First-principles data

InCuSiO4 [Imma, #74], Ga_Si, 1 in 6 by hybrid DFT (HSE06) => substitutional energy 2.9 eV
aluminium nitride, vanadium-on-aluminum substitution, 1 in 36 by SOGGA (remark: doubtful: it includes the strain energy of another functional's geometry) => substitutional energy 2.6 eV
Al10Mn3 [P63/mmc, #194], Zn_Mn, 1 in 6 by DFT (PBEsol) => substitutional energy 1.2 eV
L12 Pt3Co, Ti_Co, 1 in 8 by DFT-LDA (remark: doubtful: it includes the strain energy of another functional's geometry) => substitutional energy -3.2 eV